NiFeCo6 intermetallic (space group Cmmm, orthorhombic) by PBEsol (remark: without LO-TO splitting) -> highest zone-center phonon 293 cm-1